## Cl at the Σ17 (530)[001] symmetric tilt grain boundary in bcc Mo, 1.15 solute atoms per nm²
GGA-PBEsol results
remark: the same calculation in r2SCAN missed its lab check
strongest-binding-site segregation energy, relative to the most stable site in bulk Mo (negative if bound): -1.70 eV

## the gas-phase ion-pair formation e⁻ + RhBr(CO) → RhBr⁻ + CO⁺ + e⁻
ωB97M-V//ωB97X-D3(BJ) results
remark: not checked against measurements
thermodynamic threshold (T = 0 K): 14.26 eV

## HexSH adsorbed on bare W(110), coverage 0.88 per nm², reacted: split into C6H13S (on W) and H (on W), 1 S-H bond opened
vdW-DF2 results
remark: the same calculation in r2SCAN+rVV10 missed its lab check; other products may be lower
adsorption energy with surface reaction, referenced to the gas-phase molecule (exothermic negative): -2.64 eV

## Si(111) with one Cl bonded to every outermost Si atom, etch step (*Si)3SiCl + Cl2(g) → (*Si)2SiCl2 + *SiCl (Cl2 breaking the Si-Si back bond), 1.15 nm² cell
RPBE//r²SCAN+rVV10 results
remark: not checked against measurements; a ligand bridges two atoms, which the equation doesn't show
reaction energy referenced to the separated reactants: 2.48 eV

## beta-silicon nitride [P6_3/m, #176], silicon monovacancy, charge -3, spin 1/2, about Cs symmetry, nucleus: Si with 4 N at 1.65 to 1.78 Å, part of the defect, 1.65 Å from the atom with the most spin
HSE results
remark: the isotropic part lacks core polarization
²⁹Si HFC Axx (principal value of smallest magnitude): 26.2 MHz
²⁹Si hyperfine parameter A2 (principal values ordered by magnitude): 32.1 MHz
silicon-29 hyperfine interaction along the principal axis of strongest coupling: 32.4 MHz

## non-crystalline InGaZnO4, O atom (bonded to 1 In, 1 Ga and 1 Zn; 2.52 Å from the defect) at interstitial H (charge +1; as a hydroxyl; nearest metals Zn at 2.3 Å, Zn at 2.3 Å, Zn at 2.5 Å, In at 2.6 Å and Ga at 2.9 Å)
r²SCAN results
remark: such values missed their lab check; a learned potential made the glass
¹⁷O quadrupolar coupling constant C_Q: 5.44 MHz
asymmetry ηQ of the quadrupole coupling tensor: 0.63

## gas-phase dissociative electron attachment e⁻ + WO(OMe)2 → W(OMe)2 + O⁻
B2GP-PLYP-D3(BJ)//ωB97X-D3(BJ) results
remark: not checked against measurements; a ground state's spin is unsure
thermodynamic threshold (T = 0 K): 6.19 eV

## perovskite polymorph of KNbO3, (001) film at 0% biaxial strain, space group R3m, pseudocubic axes a ≤ b, single domain at 0 K and fixed strain
GGA-PBEsol results
remark: the same calculation in r2SCAN+rVV10 missed its lab check; the cell is polar, so this may be a frozen ferroelectric's response; r2SCAN+rVV10 missed a lab check of how strain shifts anatase's soft mode
induced OOP polarization at 1 MV/cm (dielectrically softer sense): 5.03 μC cm⁻²
out-of-plane energy storage density at 1 MV/cm (softer polarity): 2.76 J/cm³

## gas-phase negative ion formation via e⁻ + AsClBr2 → AsBr2 + Cl⁻
B2GP-PLYP-D3(BJ)//ωB97X-D3(BJ) results
remark: not checked against measurements
thermodynamic threshold (T = 0 K): -0.46 eV

## (2×2)-O/Ru(0001) (0.25 ML, hcp hollow), surface Ru atom (bonded to 9 Ru, and to O and C of the adsorbate; 1.2 Å below the adsorbate-free surface's top heavy atom; one of 3 alike) beside intact adsorbed tricarbonyl(1,3-cyclohexadiene)ruthenium, coverage 0.99 per nm²
r²SCAN+rVV10 results
shortest Ru–Ru bond length: 2.55 angstrom
d_max(Ru–Ru): 2.75 angstrom
length of the Ru-O bond to the adsorbed species: 2.15 angstrom
length of the Ru-C bond to the adsorbed species: 2.16 angstrom

## amorphous In-Ga-Zn oxide (In:Ga:Zn = 4:2:3), O atom (bonded to 1 Ga and 2 Zn; to 1 Ga and 3 Zn without the defect; 3.33 Å from the defect) at an O vacancy (charge +2; the missing O was bonded to 1 In, 2 Ga and 1 Zn; nearest metals In at 2.2 Å, Ga at 2.2 Å, Ga at 2.4 Å, Zn at 3.1 Å and Ga at 3.2 Å)
r²SCAN results
remark: not checked against measurements; a learned potential made the glass; the structure isn't a minimum in HSE06; without the cell's charged background, about 0.2 eV higher per unit of positive charge; with the core hole its sign may differ
ΔEB(O 1s, initial state) with respect to the pristine-film O average: -0.05 eV
change in the atom's initial-state O 1s binding energy on introducing the defect: -0.30 eV

## CH3CH2I* → CH2CH2I* + H* on Rh(111)
harmonic transition-state theory on optB88-vdW//rev-vdW-DF2 results
remark: the same calculation in rev-vdW-DF2 missed its lab check on barriers; a reactant or product has no intact minimum; further bonds break past the saddle
log10(kf/s⁻¹) at 200 °C: 11.7
log10(kf/s⁻¹) at 300 °C: 11.9
log10(kf/s⁻¹) at 400 °C: 12.1
base-10 logarithm of the reactive sticking coefficient at 300 °C: 0.0